popovite (As$_{2}$Cu$_{5}$O$_{10}$) was studied in PBEsol+DMFT at 600 K, where its DMFT magnetic-ion character of the band-edge states (lesser of the two edge values, 0 if there is no gap or a broad band defines it) equals 53 %.
the cubic AgTe$_{3}$ (211) surface (space group Im$\bar{3}$m) was studied in r²SCAN+rVV10, where its γ$_{surf}$ equals 0.42 J m-2.
rhombohedral Al$_{2}$B$_{2}$CdO$_{7}$ (space group R32) was studied in r²SCAN, where its shear elastic modulus equals 40 GPa and its modulus of elasticity equals 107 GPa.
tetragonal Mo$_{2}$O$_{6}$Sc (space group P4$_{2}$/mnm) was studied in r²SCAN, where its mass density equals 5.34 g/cm3, its energy above the convex hull of competing phases equals 60 meV per atom, its cohesive energy equals 6.14 eV per atom and its total density of states (TDOS) at E$_{F}$ equals 0.16 per eV per atom.
Within r²SCAN, hexagonal B$_{4}$In$_{5}$Ir$_{9}$ (space group P$\bar{6}$2m) is found to have a calculated E$_{gap}$ of 0.00 eV.
Within r²SCAN, orthorhombic Ba$_{4}$Fe$_{2}$O$_{11}$Y$_{2}$ (space group Pmc2$_{1}$) is found to have a net spin moment of 0.00 μB/atom.
Within r²SCAN, monoclinic CrS$_{6}$Ta$_{2}$ (space group C2/m) is found to have a bulk modulus K of 29 GPa.
Within r²SCAN, monoclinic Cu$_{3}$S$_{2}$Tl (space group C2/m) is found to have a volume per atom of 18.0 Å3/atom.
tetragonal Ga$_{2}$O$_{6}$Sr$_{3}$ (space group I4/mmm) was studied in HSE06, where its bulk modulus calculated with the HSE06 hybrid functional equals 124 GPa, its elastic shear modulus μ at the HSE06 level equals 59 GPa and its HSE06 Young's modulus equals 153 GPa.
L10-ordered IrMn was studied in r²SCAN, where its shear elastic modulus equals 151 GPa and its modulus of elasticity equals 369 GPa.
Within r²SCAN, orthorhombic Fe$_{4}$GeP$_{3}$Sr$_{2}$ (space group Amm2) is found to have a mass density of 5.16 g/cm3, an energy above the convex hull of competing phases of 56 meV per atom, a cohesive energy of 4.25 eV per atom and a total density of states (TDOS) at E$_{F}$ of 0.51 per eV per atom.
triclinic MgO$_{10}$V$_{4}$ (space group P$\bar{1}$) was studied in r²SCAN+U (remark: the magnetic order is undecided), where its net spin moment equals 0.13 μB/atom.
Within r²SCAN+rVV10, monoclinic P$_{2}$Te$_{3}$ (space group C2/m) is found to have a net spin moment of 0.00 μB/atom.
triclinic AgGa$_{2}$ITe$_{3}$ (space group P1) was studied in derived from r²SCAN and from the RPA on the volume (on r²SCAN's orbitals), where its relative contraction on going to the RPA equals 3.4 %.
Within r²SCAN+U, orthoferrite TbFeO$_{3}$ (remark: 4f moments left out) is found to have a maximum atomic magnetic moment μ$_{max}$ of 3.93 μ_B, a magnetic polarization J of 0.00 T and a FM stabilisation energy against the most favourable competing order of -210 meV per magnetic atom. As measured, it has an ordered moment of 8.6 μB (for Tb, 1.5 K, total of two non-collinear modes, neutron diffraction) and a saturation magnetisation of 0.0137 T (orthoferrite, weak net moment of canted antiferromagnet).
Within r²SCAN, the tetragonal Al$_{6}$MoNb (112) surface (space group P4/mmm) is found to have a work function Φ of 4.42 eV.
monoclinic AgAlCdTe$_{3}$ (space group Cc) was studied in r²SCAN+rVV10, where its volume per atom equals 31.7 Å3/atom.
rhombohedral silver hexafluorotantalate (AgTaF$_{6}$) (space group R$\bar{3}$) was studied in r²SCAN+rVV10, where its calculated E$_{gap}$ equals 3.77 eV.
Fe6CoGe (space group R3m) was studied in r²SCAN, where its volume per atom equals 11.7 Å3/atom.
monoclinic In$_{5}$RbS$_{8}$ (space group C2/m) was studied in HSE06, where its HSE06 Young's modulus equals 46 GPa, its shear elastic modulus equals 18 GPa, its volumetric elastic modulus equals 40 GPa, its minimum shear modulus equals 9.8 GPa and its minimum Poisson's ratio ν$_{min}$ equals 0.062.
orthorhombic CaGa (space group Cmcm) was studied in the RPA on formation and cohesion (on r²SCAN's orbitals), where its RPA formation energy equals -0.46 eV per atom and its cohesive energy in the random-phase approximation equals 2.60 eV per atom.
triclinic niobium trisulfide was studied in HSE06, where its calculated direct band gap equals 1.40 eV. In the lab, NbS3 (type II, P21/m) shows a band gap of 0.38 eV (Peierls gap 2Δ of the charge-density-wave state).
Within r²SCAN+rVV10, monoclinic C$_{2}$FLa$_{2}$ (space group C2/c) is found to have a formation enthalpy of -1.46 eV per atom.
orthorhombic CuNaS$_{2}$ (space group Cccm) was studied in AFQMC on cohesion (against r²SCAN), where its cohesive energy correction ΔE$_{coh}$ from AFQMC equals -0.02 eV per atom.